Simulation summary

Within LC-ωPBE-D3(BJ)/SMD//B3LYP-D4, the aqueous cleavage of the Si-Sb bond of SiF3-SbH2 (a cluster model of antimony-doped silicon) by HF (3 extra explicit H2O, [etchant] = 1 M, associative pathway) (remark: this method missed its lab check) is found to have a Gibbs energy barrier at 25 °C (largest rise from the reactants or any minimum reached first) of 56.5 kJ/mol and a log10 of the Eyring rate per bond in s⁻¹ (25 °C, 1 mol/L of etchant) of 2.9.
Within r2SCAN-D4/SMD//B3LYP-D4, Si-Si bond cleavage in Si(OH)3-SiF3 (a cluster model of silicon) by HF in aqueous solution (3 extra explicit H2O, [etchant] = 1 M, associative pathway) (remark: this method missed its lab check) is found to have a Gibbs energy barrier at 25 °C (largest rise from the reactants or any minimum reached first) of 43.1 kJ/mol and a log10 of the Eyring rate per bond in s⁻¹ (25 °C, 1 mol/L of etchant) of 5.2.
aqueous Si-Ge scission with F⁻ as the etching species (SiH2(GeH3)-GeH3 cluster for SiGe) (6 extra explicit H2O, [etchant] = 1 M, associative pathway) was studied in ωB97M-V/SMD//B3LYP-D4 (remark: this method missed its lab check; ωB97M-V's barriers for Ge and SiGe are far above those from measured etch rates), where its Gibbs energy barrier at 25 °C (largest rise from the reactants or any minimum reached first) equals 73.5 kJ/mol, its log10 of the Eyring rate per bond in s⁻¹ (25 °C, 1 mol/L of etchant) equals -0.1 and its log10 of the second-order Eyring rate constant per bond in L mol⁻¹ s⁻¹ (25 °C, dilute limit) equals -0.1.
the aqueous cleavage of the Zr-O bond of ZrF3-OZr(OH)3 (a cluster model of ZrO2) by acid hydrolysis with H3O⁺ (3 further explicit waters, etchant at 1 mol/L, hydrolysis) was studied in ωB97M-V/C-PCM//B3LYP-D4 (remark: this method missed its lab check; the metal has fewer neighbors than in many solids, so may react far more easily than its film; the metal may hold too few waters; ωB97M-V's barriers on metals are below measured ones; forms with a further bridge, which can be much lower, were left out), where its Gibbs energy barrier at 25 °C (largest rise from the reactants or any minimum reached first) equals 65.9 kJ/mol and its log10 of the Eyring rate per bond in s⁻¹ (25 °C, 1 mol/L of etchant) equals 1.3.
the combined attack of H3PO4(aq) and H3O⁺(aq) that cleaves the Si–N bond in silicon nitride modeled as the cluster Si(NHSiH3)(OH)2-NHSiH3 (3 more waters included explicitly, 1 mol dm⁻³ etchant with its components already associated, proceeds associatively) was studied in r2SCAN-D4/SMD//B3LYP-D4 (remark: this method missed its lab check; ωB97M-V's Si-N barriers are far below those from measured etch rates), where its Gibbs energy barrier at 25 °C (largest rise from the reactants or any minimum reached first, even off the path) equals 28.8 kJ/mol and its log10 of the Eyring rate per bond in s⁻¹ (25 °C, 1 mol/L of preassociated etchant) equals 7.7.
Within LC-ωPBE-D3(BJ)/SMD//B3LYP-D4, the aqueous oxidation of the Si-P bond of SiH2(OH)-PH2 (a cluster model of phosphorus-doped silicon) by H2O2 with HF (3 further explicit waters, etchant at 1 mol/L, its parts already together, a second alternative to the lowest path found, multistep oxidation) (remark: this method missed its lab check) is found to have a Gibbs energy barrier at 25 °C (largest rise from the reactants or any minimum reached first) of 126.1 kJ/mol.
the oxidation of the Si–H bond in the silicon cluster model SiH(SiH3)2–H by aqueous H2O2 (1 further explicit water, etchant at 1 mol/L, an alternative to the lowest path found, one-step oxidation) was studied in PBE0-D3(BJ)/SMD//B3LYP-D4 (remark: this method missed its lab check), where its Gibbs energy barrier at 25 °C (largest rise from the reactants or any minimum reached first) equals 147.8 kJ/mol.
Within ωB97M-V/SMD//B3LYP-D4, the aqueous cleavage of the Si-C bond of Si(OH)-CH2 at a corner of the cage Si4(CH2)6, whose other corners bear H (a cluster model of SiC) by acid hydrolysis with H3O⁺ (3 further explicit waters, etchant at 1 mol/L, dissociative path) (remark: this method missed its lab check; probably too high, as the hydronium must stay beside the bond) is found to have a Gibbs energy barrier at 25 °C (largest rise from the reactants or any minimum reached first) of 157.9 kJ/mol, a log10 of the Eyring rate per bond in s⁻¹ (25 °C, 1 mol/L of etchant) of -14.9 and a log10 of the second-order Eyring rate constant per bond in L mol⁻¹ s⁻¹ (25 °C, dilute limit) of -14.9.
Within DLPNO-CCSD(T)/CBS//B3LYP-D4 plus ωB97M-V/SMD solvation, neutral Al–P bond hydrolysis in Al(OH)2(H2O)–PH2 (AlP cluster model) in water (3 further explicit waters, in pure water, an alternative to the lowest path found, hydrolysis) (remark: this method missed its lab check; the metal has fewer neighbors than in many solids, so may react far more easily than its film; the metal may hold too few waters; ωB97M-V's barriers on metals are below measured ones) is found to have a Gibbs energy barrier at 25 °C (largest rise from the reactants or any minimum reached first) of 51.3 kJ/mol.
the aqueous cleavage of the Si-Si bond of Si(NH2)3-SiH3 (a cluster model of silicon-rich nitride) by F⁻ (3 further explicit waters, etchant at 1 mol/L, associative path) was studied in ωB97M-V/SMD//B3LYP-D4 (remark: this method missed its lab check), where its Gibbs energy barrier at 25 °C (largest rise from the reactants or any minimum reached first) equals 59.6 kJ/mol, its log10 of the Eyring rate per bond in s⁻¹ (25 °C, 1 mol/L of etchant) equals 2.4 and its log10 of the second-order Eyring rate constant per bond in L mol⁻¹ s⁻¹ (25 °C, dilute limit) equals 2.4.
Within ωB97M-V/SMD//B3LYP-D4, Si-H oxidation in Si(OSiH3)(SiH3)2-H by aqueous ClO⁻ (Si native oxide cluster model) (reactants plus 3 explicit H2O, etchant conc. 1 M, multistep oxidative route) (remark: this method missed its lab check; only the oxidant's O transfer was searched, and its Cl transfer may be much faster) is found to have a Gibbs energy barrier at 25 °C (largest rise from the reactants or any minimum reached first) of 65.0 kJ/mol, a log10 of the Eyring rate per bond in s⁻¹ (25 °C, 1 mol/L of etchant) of 1.4 and a log10 of the second-order Eyring rate constant per bond in L mol⁻¹ s⁻¹ (25 °C, dilute limit) of 1.4.
the wet-etch reaction in which aqueous OH⁻ breaks the Si-Si bond of silicon modeled as a Si(SiH3)2(OH)-SiH3 cluster (6 extra explicit H2O, [etchant] = 1 M, associative pathway) was studied in LC-ωPBE-D3(BJ)/SMD//B3LYP-D4 (remark: this method missed its lab check), where its Gibbs energy barrier at 25 °C (largest rise from the reactants or any minimum reached first) equals 56.6 kJ/mol and its log10 of the Eyring rate per bond in s⁻¹ (25 °C, 1 mol/L of etchant) equals 2.9.
Within ωB97M-V/SMD//B3LYP-D4, the aqueous cleavage of the Si-O bond of Si(OH)-O at a corner of the cage Si4O6, whose other corners bear H (a cluster model of SiO2) by water (helped by H3PO4) (3 additional explicit waters, etchant concentration 1 mol/L, associative mechanism, alternative to the lowest-energy path located) (remark: this method missed its lab check) is found to have a Gibbs energy barrier at 25 °C (largest rise from the reactants or any minimum reached first) of 73.7 kJ/mol.
Si-Ge bond oxidation in SiGe (modeled as a SiF3-Ge(GeH3)3 cluster) by peracetic acid (PAA) in aqueous solution (reactants plus 3 explicit H2O, etchant conc. 1 M, multistep oxidative route) was studied in ωB97M-V/C-PCM//B3LYP-D4 (remark: this method missed its lab check; ωB97M-V's barriers for Ge and SiGe are far above those from measured etch rates), where its Gibbs energy barrier at 25 °C (largest rise from the reactants or any minimum reached first) equals 70.8 kJ/mol and its log10 of the Eyring rate per bond in s⁻¹ (25 °C, 1 mol/L of etchant) equals 0.4.
the aqueous cleavage of the Si-N bond of Si(OH)F2-NHSiH3 (a cluster model of silicon nitride) by HF with H3PO4 (3 further explicit waters, etchant at 1 mol/L, its parts already together, an alternative to the lowest path found, associative path) was studied in ωB97M-V/SMD//B3LYP-D4 (remark: this method missed its lab check; rough, as a constrained structure stands in for a saddle; ωB97M-V's Si-N barriers are far below those from measured etch rates), where its Gibbs energy barrier at 25 °C (largest rise from the reactants or any minimum reached first) equals 43.7 kJ/mol.
the H3PO4-assisted aqueous reaction of H2O with the ring cluster Si(NH2)2NH(SiH2NH)3 (a model of silicon nitride) that breaks the Si–N bond of Si(NH2)2-NH (3 additional explicit waters, etchant concentration 1 mol/L, associative mechanism, alternative to the lowest-energy path located) was studied in r2SCAN-D4/SMD//B3LYP-D4 (remark: this method missed its lab check; ωB97M-V's Si-N barriers are far below those from measured etch rates), where its Gibbs energy barrier at 25 °C (largest rise from the reactants or any minimum reached first) equals 62.3 kJ/mol.
Within LC-ωPBE-D3(BJ)/SMD//B3LYP-D4, H2SO4 attack on a WO2(OH)-OWO2OH cluster representing WO3 with W–O bond rupture in aqueous medium (route starting with metal binding of the new group, in 1 M pre-associated etchant with 3 extra explicit solvent waters) (remark: this method missed its lab check; the metal has fewer neighbors than in many solids, so may react far more easily than its film; the metal may hold too few waters; ωB97M-V's barriers on metals are below measured ones; forms with a further bridge, which can be much lower, were left out) is found to have a Gibbs energy barrier at 25 °C (largest rise from the reactants or any minimum reached first) of 37.7 kJ/mol and a log10 of the Eyring rate per bond in s⁻¹ (25 °C, 1 mol/L of preassociated etchant) of 6.2.
the splitting of the Ge-Ge bond by aqueous F⁻ in the Ge(GeH3)(OH)2-GeH3 cluster representing germanium (with 1 more explicit water and 1 M etchant, adduct-forming associative path) was studied in PBE0-D3(BJ)/SMD//B3LYP-D4 (remark: this method missed its lab check; with so few waters the barrier may be far off; ωB97M-V's barriers for Ge and SiGe are far above those from measured etch rates), where its Gibbs energy barrier at 25 °C (largest rise from the reactants or any minimum reached first) equals 82.5 kJ/mol and its log10 of the Eyring rate per bond in s⁻¹ (25 °C, 1 mol/L of etchant) equals -1.7.
the Si–O bond-breaking reaction in the etching of SiO2 by aqueous HF2⁻ with NH4⁺, modeled by the Si(OSiH3)(OH)F-OSiH3 cluster (with 3 extra waters treated explicitly, 1 mol L⁻¹ preassembled etchant, via an associative path other than the lowest path identified) was studied in ωB97M-V/SMD//B3LYP-D4 (remark: this method missed its lab check), where its Gibbs energy barrier at 25 °C (largest rise from the reactants or any minimum reached first) equals 47.2 kJ/mol.
Within LC-ωPBE-D3(BJ)/SMD//B3LYP-D4, the wet-etch scission of the Si-N bond in the silicon oxynitride cluster Si(OSiH3)3-NHSiH3 by 2 × HF (3 more waters included explicitly, 1 mol dm⁻³ etchant with its components already associated, proceeds associatively) (remark: this method missed its lab check; ωB97M-V's Si-N barriers are far below those from measured etch rates) is found to have a Gibbs energy barrier at 25 °C (largest rise from the reactants or any minimum reached first) of 49.0 kJ/mol and a log10 of the Eyring rate per bond in s⁻¹ (25 °C, 1 mol/L of preassociated etchant) of 4.2.
the aqueous oxidation of the Ge-Si bond of Ge(SiH3)(OH)F-SiH3 (a cluster model of SiGe) by HO2⁻ (3 further explicit waters, etchant at 1 mol/L, multistep oxidation) was studied in ωB97M-V/C-PCM//B3LYP-D4 (remark: this method missed its lab check; ωB97M-V's barriers for Ge and SiGe are far above those from measured etch rates), where its Gibbs energy barrier at 25 °C (largest rise from the reactants or any minimum reached first, even off the path) equals 49.8 kJ/mol and its log10 of the Eyring rate per bond in s⁻¹ (25 °C, 1 mol/L of etchant) equals 4.1.
the aqueous cleavage of the Si-O bond of Si(OH)2F-OSi(OH)3 (a cluster model of SiO2) by HF (2 further explicit waters, etchant at 1 mol/L, an alternative to the lowest path found, associative path) was studied in ωB97M-V/C-PCM//B3LYP-D4 (remark: this method missed its lab check), where its Gibbs energy barrier at 25 °C (largest rise from the reactants or any minimum reached first) equals 59.0 kJ/mol.
HF2⁻ attack on a Ti(OH)F2-OTi(OH)3 cluster representing TiO2 with Ti–O bond rupture in aqueous medium (3 extra explicit H2O, [etchant] = 1 M, incoming ligand coordinates to the metal first) was studied in ωB97M-V/SMD//B3LYP-D4 (remark: this method missed its lab check; the metal has fewer neighbors than in many solids, so may react far more easily than its film; the metal may hold too few waters; ωB97M-V's barriers on metals are below measured ones; forms with a further bridge, which can be much lower, were left out), where its Gibbs energy barrier at 25 °C (largest rise from the reactants or any minimum reached first) equals 65.3 kJ/mol and its log10 of the Eyring rate per bond in s⁻¹ (25 °C, 1 mol/L of etchant) equals 1.4.
Within ωB97M-V/C-PCM//B3LYP-D4, aqueous etching of the B–O linkage of the cluster B(OH)F-OSi(OH)3, modelling borosilicate glass, by HF in combination with H3PO4 (+3 explicit H2O, [etchant] = 1 mol/L, preassociated, alternative path 2 (not the lowest), associative) (remark: this method missed its lab check) is found to have a Gibbs energy barrier at 25 °C (largest rise from the reactants or any minimum reached first) of 47.2 kJ/mol.